We ran r2SCAN meta-GGA on the (101) surface of CaNi5Ge3 [P4/mbm] (ending in 2 Ni over 2 Ni and NiGe2 and, on the other side, ending in 2 Ni over NiGe2) and found that its average surface energy is 1.51 J m⁻² and its mean direction-averaged surface stress (tensile positive) is 0.9 N/m. When the (100) face of La2CuAl7 [P4mm, no. 99] (top layer LaAl4, then LaCuAl3) is calculated with r2SCAN meta-GGA, the WF is 3.84 eV. When the Re-C pair (Re_Mo–C_S) in molybdenite (MoS2) [P63/mmc, no. 194] is calculated with HSE06 hybrid DFT (remark: shallow levels aren't counted), the highest stable charge state is 1 e and the most negative stable charge state is -1 e. We ran r²SCAN+rVV10 on In2HfI6 [R-3] and found that its E_exf is 12.7 meV Å⁻², its E_exf per atom is 79 meV/atom and its ionization potential (IP) of the isolated layer is 5.79 eV.